Within PBEsol, hexagonal BaRu3Cu2 in No. 191 is found to have a lowest Γ-point phonon frequency excluding acoustic modes (imaginary reported as negative) of -101.6 cm-1. tetragonal Hf3Ga2 in No. 127 was studied in PET-OMat-S (machine-learned potential), where its lowest Γ-point phonon frequency excluding acoustic modes (imaginary reported as negative) equals 79.60 cm-1.